rhombohedral AsIn₃O₆ in R3, #146; PBE; hole effective mass mh* harmonically averaged over directions: 2.375 m₀
portlandite CaH₂O₂, ε_biax = +0.75% in the (0001) plane; PBE+D3(BJ); computed band-gap energy: 4.25 eV
trigonal WMo₂ in P3̄m1, #164; LDA; volume: 15.1 Å^3/atom
rhombohedral Al₂Ga₃N₃Sb₂ in R3m, #160; rev-vdW-DF2; volume: 17.3 Å^3/atom
rhombohedral SbScSe₂Te in R3m, #160; PBE+D3(BJ); theoretical density: 5.729 g/cm^3; ⟨dNN⟩: 2.790 Å; lattice constant a: 3.983 Å; unit-cell parameter c: 28.62 Å; ⟨d⟩ from the Sc site to its 6 NNs: 2.814 Å
PtRu2GaAl2 in Cmmm, at 5 GPa; PBE; volume: 13.6 Å^3/atom
trigonal Sc₂Ge₂Te₅ in P3̄m1, #164; LDA; computed band-gap energy: 0.64 eV
Ta4C3N in Fmm2, +3.38% shear strain between [100] and [010]; PBE; electronic density of states at the Fermi level N(EF): 0.610 states/eV per atom; tangential stress: 3.972 GPa
monoclinic TiSnTe₄ in P2/m, #10, -2% axial strain in the [010] direction; r2SCAN+D3(BJ)-ATM; volume: 30.2 Å^3/atom
orthorhombic ordered CdS₀.₇₅Te₀.₂₅ in Amm2, #38, ε_biax = +1% in the (010) plane; PBE; maximum first-shell bond length around sulfur: 2.644 Å; lattice strain perpendicular to the (010) planes: -0.904 %
cubic ordered Sr₀.₅Ba₀.₅NbO₃ in Fm3̄m, #225; PBE; ΔEf: -2.87 eV atom⁻¹
beta-MoGe₂, +1% biaxial strain parallel to (001), zero out-of-plane strain; CHGNet 0.3.0 (machine-learned potential) (remark: without LO-TO splitting); highest phonon wavenumber at q = 0 (without LO–TO splitting): 181 cm^-1